Computed values

Calculations on an O atom (bonded to 2 In, 1 Ga and 1 Zn; 2.87 Å from the defect) at an O vacancy (charge +2; the missing O was bonded to 1 In, 1 Ga and 1 Zn; nearest metals Ga at 2.1 Å, In at 2.5 Å, Zn at 2.5 Å, In at 3.3 Å and Ga at 3.4 Å) in a-InGaZnO4 (low density, 4.75 g/cc) with LAK on r²SCAN geometries (remark: such values missed their lab check; a learned potential made the glass) yield a quadrupole coupling C_Q of ¹⁷O of 3.41 MHz.